Sn2Nb2O5 [C2/m, no. 12] | r2SCAN+rVV10 (remark: the magnetic order is undecided) | highest magnetic moment on any atom 0.32 μ_B | volume magnetization μ0M 0.01 T | absolute value of the spin polarization at EF 14 % | E(lowest non-FM order) − E(FM) 0.0 meV per magnetic atom
NiFeAl2S5 [C2, no. 5] | r2SCAN+rVV10 | volume per atom 19.8 Å3/atom
VS [P63/mmc, no. 194] | r²SCAN | crystal density 4.40 g/cc | E_compound − E_competing phases -95 meV/atom | energy of cohesion 5.13 eV atom⁻¹; vs measured: density 4.89 g/cm³ (hexagonal, theoretical density)
BiSnGeO5 [C2/c, no. 15] | r²SCAN | volume per atom 14.5 Å3/atom
ScCo3B2 [P6/mmm, no. 191] | r²SCAN | compression modulus 226 GPa
CoGa2VTe6 [P2/m, no. 10] | r2SCAN+rVV10 | crystal density 6.40 g/cc | E_compound − E_competing phases 90 meV/atom | energy of cohesion 3.40 eV atom⁻¹ | density of states at the Fermi energy 0.13 per eV per atom
α-quartz GeO2 [P3121] | derived from AFQMC on cohesion (with the RPA's size correction) | cohesive energy gain due to electron correlation 2.03 eV atom⁻¹
BaTi3Ga5 [Pmma, no. 51] | r²SCAN (remark: the magnetic order is undecided) | net magnetization 0.00 Bohr magnetons per atom
TeSe2 [Ama2, no. 40] | HSE | theoretical direct band gap 2.07 eV
Ti6VTc3O20 [I41md] | r2SCAN+U (remark: not an altermagnet) | transport spin polarization for the optimal current direction 0.00 % | maximal altermagnetic spin-splitting energy 0.00 eV | average altermagnetic (AM) splitting of opposite-spin bands 0.000 eV
LiBC7(001) [Pnma, no. 62] | r2SCAN+rVV10 | surface energy γ 0.43 J m-2
AcPtPO [P4/nmm, no. 129], no spin | r2SCAN+rVV10 | formation energy per atom -2.09 eV atom⁻¹